H_i in a-InGaZnO$_{4}$ (quench rate 270 K/ps) (charge state 0, H–Zn bonds 1.79 and 1.97 Å, H–In bond 2.30 Å, shortest H–O distance 2.30 Å) was studied in DFT (r2SCAN) (remark: a learned potential made the glass), where its net Bader charge of H equals -0.22 e.